Calculated properties

- RbScGeBr2Cl4 (space group C2): r2SCAN energy of formation -1.82 eV per atom
- Hf3Sn (space group Pm-3n): r2SCAN+D3(BJ)+SOC volume 21.2 Å³ per atom
- Ba2Mg2O2SeTe (space group P3m1): SOGGA mean electronic relative permittivity 4.780, long-wavelength refractive index (mean over directions) 2.186, birefringence (extraordinary less ordinary index) -0.145
- CuIn4AlS8 (space group P-42m): PET-OMat-S (machine-learned potential) lowest optical phonon at the zone centre (negative if imaginary) 50.89 cm⁻¹
- CaMgSi3 (space group Pmn2_1): TM energy of formation -0.09 eV per atom
- Fe7Ga (space group Fm-3m): HSE06 net moment 2.59 μB per atom
- ordered Ba0.75Sr0.25O (space group Cmmm): SOGGA volume 19.6 Å³ per atom
- Be3Zn2SeTe4 (space group R3m), -2.25% uniaxial strain along [11-20]: rev-vdW-DF2 calculated band gap 1.06 eV